Calculated properties

Q: What does DFT-PBEsol give for Cu2NiSn (space group Amm2) (+2.4% uniaxial strain along [010])?
A: The D(E) averaged from about 0.2 eV below to about 0.2 eV above EF is 0.449 states/eV per atom, the E(ε) − E(0) is 2.424 meV/atom and the tension-positive uniaxial stress is 2.301 GPa.

Task: estimate the LAK result for Co2PdNi (space group P-6m2).
Answer: D(E) averaged from about 0.2 eV below to about 0.2 eV above EF 0.958 states/eV per atom, average Fermi velocity 3.379 10⁵ m/s, spin polarization P close to the Fermi level -73.98 % and highest spin moment of any atom 2.067 μB

Q: What does DFT-PBEsol give for RuCo2Cu (space group No. 8) (biaxial ε∥ = -1.5%, (100) plane)?
A: The D(E) averaged from about 0.2 eV below to about 0.2 eV above EF is 1.221 states/eV per atom, the average Fermi velocity is 2.431 10⁵ m/s, the spin polarization P close to the Fermi level is -26.72 % and the highest spin moment of any atom is 1.587 μB.

Q: What does DFT-PBEsol give for NbMo (space group No. 65)?
A: The D(E) averaged from about 0.2 eV below to about 0.2 eV above EF is 0.605 states/eV per atom and the average Fermi velocity is 7.916 10⁵ m/s.

Q: What does DFT-PBE give for TaNbFe4In2 (space group No. 166) (biaxial ε∥ = +2.4%, (0001) plane) (remark: doubtful)?
A: The D(E) averaged from about 0.2 eV below to about 0.2 eV above EF is 0.217 states/eV per atom.

Q: What does DFT-PBEsol give for Pt3PdGe2Si2 (space group No. 6) (+1.6% uniaxial deformation along [001])?
A: The D(E) averaged from about 0.2 eV below to about 0.2 eV above EF is 0.255 states/eV per atom, the E(ε) − E(0) is 1.693 meV/atom and the tension-positive uniaxial stress is 2.398 GPa.

Q: What does r²SCAN+rVV10 give for TaTe2 (space group No. 194)?
A: The D(E) averaged from about 0.2 eV below to about 0.2 eV above EF is 0.884 states/eV per atom.

Task: estimate the SCAN result for LiAg (space group No. 166).
Answer: D(E) averaged from about 0.2 eV below to about 0.2 eV above EF 0.309 states/eV per atom and average Fermi velocity 10.89 10⁵ m/s